Computed values

We ran r²SCAN on Co₃LaSi₂ (Imma, no. 74) and found that its PDOS(EF) of lanthanum 5d orbitals per eV per atom of La is 0.16, its PDOS(EF) of lanthanum 4f orbitals per eV per atom of La is 0.030, its PDOS(EF) of cobalt 3d orbitals per eV per atom of Co is 0.28 and its PDOS(EF) of silicon 3p orbitals per eV per atom of Si is 0.10.